trigonal InScYN3 [P-3m1], P-3m1 chemical order, 0% hetero-pairs; PBE; E − E(P3m1 ordering) -1.167 meV/atom
Sr2PbHf3O9 [P4/mmm]; MACE-MPA-0 (machine-learned potential); VRH shear modulus G 93.01 GPa; Hill-averaged Young's modulus 235.3 GPa; second-order elastic constant C11 327.4 GPa; second-order elastic constant C12 88.48 GPa; second-order elastic constant C13 86.38 GPa; second-order elastic constant C33 323.4 GPa
trigonal GaAl5N6 [P31m]; LDA; electron effective mass 0.32 m_e
LuNiTl4 [Cmcm]; PBE; atomic volume 25.5 Å³/atom
hexagonal AlBN2 [P-6m2], external pressure of 6 GPa; LDA (VWN); reciprocal of the direction-averaged inverse hole effective mass 1.717 m_e
hexagonal WNbS2Te2 [P-6m2], applied [11-20]–[1-100] shear of +3.6%; LDA; theoretical band gap 0.00 eV
monoclinic InSc2Y3N6 [Cm], biaxially strained by -0.75% in the (010) plane; PBEsol; first-shell In bond distance (max.) 2.454 Å; out-of-plane strain normal to (010) 0.427 %
hexagonal PbLi2Si [P63/mmc]; revPBE; atomic volume 23.5 Å³/atom